Mg2SnPbPAs3 (P1) by PBEsol -> bulk modulus 50 GPa
ZnMgCa4P2As2 (Cm, #8) by PBEsol -> bulk modulus 53 GPa
Co4IrHf (F-43m, #216) by SevenNet-l3i5 (machine-learned potential) -> bulk modulus 185 GPa
WGeO4 (I41md, #109) by PBEsol -> bulk modulus 100 GPa
Al6IrRuFe4 (I4/mmm, #139) by SevenNet-l3i5 (machine-learned potential) -> bulk modulus 214 GPa
Ir2NbZr2 (Immm, #71) by r²SCAN -> bulk modulus 189 GPa
ScPt5Si (P4/mmm) by PBEsol -> bulk modulus 229 GPa
Cd2CaRb2Te4 (C2/m, #12) by PBEsol -> bulk modulus 20 GPa
BaSrTe2O6 (R-3) by MACE-MPA-0+D3(BJ) (machine-learned potential) -> bulk modulus 41 GPa
W3Rh2Pt (P4/mmm) by SevenNet-0 (machine-learned potential) -> bulk modulus 366 GPa
Ni2Ca3O5 (Immm, #71) by PBEsol (remark: doubtful) -> bulk modulus 136 GPa
Cu3PS4 (I-42m, #121) by PBEsol -> bulk modulus 95 GPa
Zn5MgS3Se3 (P3m1, #156) by PET-OMat-S (machine-learned potential) -> bulk modulus 59 GPa
Ni2Co2ScMg (Imm2, #44) by PET-OMat-S (machine-learned potential) -> bulk modulus 128 GPa
ZrHfSi (P4/nmm, #129) by HISS -> bulk modulus 131 GPa
AlRu3Sc2 (Cmmm, #65) by HSE06 -> bulk modulus 171 GPa
PbRaSe2 (R-3m, #166) by SOGGA -> bulk modulus 46 GPa
In3Ga2As4Bi (R3m, #160) by PBEsol -> bulk modulus 53 GPa
Sc2Ge (P63/mmc, #194) by PBEsol -> bulk modulus 87 GPa
Al3In2P5 (Imm2, #44) by PBEsol -> bulk modulus 79 GPa
SnGa2MgAs4 (I-42m, #121) by PET-MAD-S 1.6 (machine-learned potential) -> bulk modulus 57 GPa
ZrSc2CaO6 (R-3, #148) by PBEsol -> bulk modulus 140 GPa
TaNi4 (I4/m) by HSE06 -> bulk modulus 230 GPa
Sc2MgO (R-3m, #166) by HSE06 -> bulk modulus 82 GPa